Calculated properties

Within r²SCAN, ZrRu2 (P63/mmc) is found to have a D(E) averaged from about 0.4 eV below to about 0.4 eV above EF of 0.950 states/eV per atom.
Neutral interstitial oxygen (Oᵢ) in rhombohedral BaB₆ (R-3m, rhombohedral) (biaxially strained by +3% in the (111) plane, cell of 28 atoms) was studied in GGA-PBE, where its theoretical electronic gap between occupied and empty levels equals 0.024 eV.
A (110) slab of cubic AlN (F-43m, cubic) (d_slab = 4.6 Å) was studied in WC, where its electron affinity χ equals 3.6 eV. In experiments on AlN (P63mc), the electron affinity is 1.9 eV.
Within rVV10, a 2D sheet of monoclinic Sn₃S₄Se₂ (C2/m, monoclinic) (layer count 2) is found to have an electron affinity χ of 5.4 eV.